Calculated properties

[r2SCAN ΔSCF on r2SCAN+rVV10 geometries] amorphous Al2O3 with a surface OH density of 7.2 nm⁻², C atom (in a molecule with no bond to the surface; bonded to H, 2 C and Hf; one of 10 alike) of intact adsorbed HfCp2Me2, adsorption density 0.90 nm⁻² (remark: its lab check passed, but had no case like this; one small patch, and a learned potential made the glass; the surface is metastable, as it has a lower form): C 1s BE (vs. E_vac of the adsorbate-free surface, one-point calibration to experiment) = 289.29 eV
[PBEsol ΔSCF on r2SCAN+rVV10 geometries] adsorbate-free W (110) facet, C atom (in CH3N; bonded to 3 H and N) of the adsorbed product of the step NMe2* → NMe* + CH3* (earlier: NMe2 is adsorbed alone), adsorption density 0.88 nm⁻² (remark: its lab check passed, but had no case like this; the product may have lower forms): BE(C 1s) relative to the Fermi edge with single-line experimental calibration = 285.19 eV
[r2SCAN ΔSCF on r2SCAN+rVV10 geometries] α-cristobalite SiO2(101) with 4.9 single silanols per nm², C atom (in C8H21N2Sn; bonded to 3 H and C; one of 3 alike) of the adsorbed product of the step O-H* + Sn(tBu)(NMe2)3 → O-Sn(tBu)(NMe2)2* + HNMe2, coverage 0.61 per nm² (remark: its lab check passed, but had no case like this; the product may have lower forms): C 1s BE (vs. E_vac of the adsorbate-free surface, one-point calibration to experiment) = 290.56 eV
[HSE06 ΔSCF on r2SCAN+rVV10 geometries] amorphous InGaZnO4 with a surface OH density of 6.9 nm⁻², C atom (in C6H17HfN2O; bonded to 3 H and C; one of 2 alike) of the adsorbed product of the step O-Hf(NEtMe)3* + H2O → O-Hf(NEtMe)2(OH)* + HNEtMe (earlier: Hf(NEtMe)4 binds at O-H and loses NEtMe as HNEtMe), adsorption density 0.86 nm⁻² (remark: its lab check passed, but had no case like this; one small patch, and a learned potential made the glass; the surface is metastable, as it has a lower form; the product may have lower forms): C 1s BE (vs. E_vac of the adsorbate-free surface, one-point calibration to experiment) = 289.02 eV
[RPBE ΔSCF on r2SCAN+rVV10 geometries] bare C54-TiSi2(001), C atom (in CH3AlCl2; bonded to 3 H and Al, and to Ti of the surface) of reacted AlMeCl2 (inserted into a surface bond), coverage 0.64 per nm² (remark: its lab check passed, but had no case like this; the thin slab distorts; the surface is metastable, as it has a lower form; other products may be lower): BE(C 1s) relative to the Fermi edge with single-line experimental calibration = 284.04 eV
[HSE06 ΔSCF on r2SCAN+rVV10 geometries] β-Si3N4(0001) with 6.0 NH2 and 6.0 NH per nm², C atom (in C6H18N3Zr; bonded to 3 H and N; one of 2 alike) of the adsorbed product of the step N-Zr(NEtMe)3* + NH3 → N-Zr(NH2)(NEtMe)2* + HNEtMe (earlier: Zr(NEtMe)4 binds at N-H and loses NEtMe as HNEtMe), coverage 0.67 per nm² (remark: its lab check passed, but had no case like this; the product may have lower forms): C 1s BE (vs. E_vac of the adsorbate-free surface, one-point calibration to experiment) = 289.22 eV
[r2SCAN ΔSCF on r2SCAN+rVV10 geometries] bare TiN(100), C atom (in C2H5Zn; bonded to 3 H and C) of the adsorbed product of the step ZnEt2 → ZnEt* + Et*, coverage 0.86 per nm² (remark: its lab check passed, but had no case like this; the product may have lower forms): BE(C 1s) relative to the Fermi edge with single-line experimental calibration = 285.44 eV
[r2SCAN ΔSCF on r2SCAN+rVV10 geometries] 1 ML H(fcc)/Ru(0001), C atom (in a molecule with no bond to the surface; bonded to 3 H and N; one of 2 alike) of intact adsorbed SiMe3(NMe2), adsorption density 0.99 nm⁻² (remark: its lab check passed, but had no case like this): BE(C 1s) relative to the Fermi edge with single-line experimental calibration = 285.05 eV
[HSE06 ΔSCF on r2SCAN+rVV10 geometries] surface-hydroxylated m-ZrO2(-111) (4.5 OH_br/nm²), C atom (in C7H12NZr; bonded to H, 2 C and Zr; one of 5 alike) of the adsorbed product of the step O-Zr(C5H5)(NMe2)2* → O-ZrH(C5H5)(NMe2)* + MeN=CH2 (earlier: ZrCp(NMe2)3 binds at O-H and loses NMe2 as HNMe2), adsorption density 0.75 nm⁻² (remark: its lab check passed, but had no case like this; the product may have lower forms): C 1s BE (vs. E_vac of the adsorbate-free surface, one-point calibration to experiment) = 289.37 eV
[r2SCAN ΔSCF on r2SCAN+rVV10 geometries] adsorbate-free Ir (111) facet, C atom (bonded to 3 H and N) of intact adsorbed HNEtMe, adsorption density 0.98 nm⁻² (remark: its lab check passed, but had no case like this): BE(C 1s) relative to the Fermi edge with single-line experimental calibration = 285.38 eV
[r2SCAN ΔSCF on r2SCAN+rVV10 geometries] bare monoclinic-phase HfO2 (-111) substrate, C atom (in C3H9OSi; bonded to 3 H and Si; C-Si 1.88 Å) of reacted SiMe3(OH) (split into C3H9OSi (on Hf) and H (on O)), adsorption density 0.76 nm⁻² (remark: its lab check passed, but had no case like this; other products may be lower): C 1s BE (vs. E_vac of the adsorbate-free surface, one-point calibration to experiment) = 289.02 eV
[r2SCAN ΔSCF on r2SCAN+rVV10 geometries] clean Cu2O(111), C atom (bonded to O and Mo; one of 4 alike) of intact adsorbed Mo(CO)6, adsorption density 0.81 nm⁻² (remark: its lab check passed, but had no case like this; another termination may be more stable; the surface is metastable, as it has a lower form; partly dissociated, with a bond stretched by over 18%; includes a rearrangement of the slab; a bond of the surface opens; less sure, as electrons probably drifted into a level that the hole pulls down): C 1s BE (vs. E_vac of the adsorbate-free surface, one-point calibration to experiment) = 291.84 eV
[HSE06 ΔSCF on r2SCAN+rVV10 geometries] bare anatase TiO2(101), C atom (bonded to 3 H and C; one of 2 alike) of intact adsorbed AlMe2(OiPr), coverage 0.86 per nm² (remark: its lab check passed, but had no case like this): C 1s BE (vs. E_vac of the adsorbate-free surface, one-point calibration to experiment) = 289.77 eV
[RPBE ΔSCF on r2SCAN+rVV10 geometries] adsorbate-free Ta (110) facet, C atom (in C6H18N3Ti; bonded to 3 H and N; C-N 1.44 Å) of the adsorbed product of the step Ti(NMe2)4 → Ti(NMe2)3* + NMe2*, adsorption density 0.81 nm⁻² (remark: its lab check passed, but had no case like this; the product may have lower forms; the hole is probably overscreened in this small cell): BE(C 1s) relative to the Fermi edge with single-line experimental calibration = 285.61 eV
[PBEsol ΔSCF on r2SCAN+rVV10 geometries] Si(100)(2×1) with 0.5 ML OH and 0.5 ML H paired on each dimer, with OH confined to one side of the row, C atom (in C2H6Ga; bonded to 3 H and Ga; one of 2 alike) of the adsorbed product of the step O-H* + GaMe3 → O-GaMe2* + CH4, adsorption density 0.85 nm⁻² (remark: its lab check passed, but had no case like this; the surface is metastable, as it has a lower form; the product may have lower forms): C 1s BE (vs. E_vac of the adsorbate-free surface, one-point calibration to experiment) = 288.40 eV
[r2SCAN ΔSCF on r2SCAN+rVV10 geometries] hydroxylated hexagonal La2O3(0001) (10.0 OH/nm²), C atom (in C6H17N2OZr; bonded to 3 H and N; one of 2 alike) of the adsorbed product of the step O-Zr(NEtMe)3* + H2O → O-Zr(NEtMe)2(OH)* + HNEtMe (earlier: Zr(NEtMe)4 binds at O-H and loses NEtMe as HNEtMe), adsorption density 0.83 nm⁻² (remark: its lab check passed, but had no case like this; one of several forms of this termination; the surface is metastable, as it has a lower form; the product may have lower forms; a little less sure, as it converged slowly): C 1s BE (vs. E_vac of the adsorbate-free surface, one-point calibration to experiment) = 289.25 eV
[PBEsol ΔSCF on r2SCAN+rVV10 geometries] 4H-SiC slab with a bare (11-20) face, surface C atom (bonded to 3 Si, and to Si of the adsorbate; level with the adsorbate-free surface's top heavy atom) beside reacted SiH2Cl2 (split into ClH2Si (on C and Si) and Cl (on Si)), adsorption density 0.93 nm⁻² (remark: its lab check passed, but had no case like this; other products may be lower): C 1s BE (vs. E_vac of the adsorbate-free surface, one-point calibration to experiment) = 289.05 eV, carbon 1s core-electron binding energy shift (ΔCEBE) from the same level in the substrate = 0.94 eV
[PBEsol ΔSCF on r2SCAN+rVV10 geometries] clean GaAs(110), C atom (bonded to 3 H and C; one of 3 alike) of intact adsorbed GaEt3, adsorption density 0.74 nm⁻² (remark: its lab check passed, but had no case like this; at best metastable, as a reacted form is lower): C 1s BE (vs. E_vac of the adsorbate-free surface, one-point calibration to experiment) = 289.08 eV
[PBEsol ΔSCF on r2SCAN+rVV10 geometries] adsorbate-free Cu (111) facet, C atom (bonded to N and 3 C) of intact adsorbed tBuNH2, adsorption density 1.14 nm⁻² (remark: its lab check passed, but had no case like this; the hole is probably overscreened in this small cell): BE(C 1s) relative to the Fermi edge with single-line experimental calibration = 286.54 eV
[r2SCAN ΔSCF on r2SCAN+rVV10 geometries] adsorbate-free Mo (110) facet, C atom (bonded to H, 2 C and Mg, and to Mo of the surface; one of 2 alike) of intact adsorbed MgCp2, adsorption density 0.89 nm⁻² (remark: its lab check passed, but had no case like this; partly dissociated, with a bond stretched by over 18%): BE(C 1s) relative to the Fermi edge with single-line experimental calibration = 284.27 eV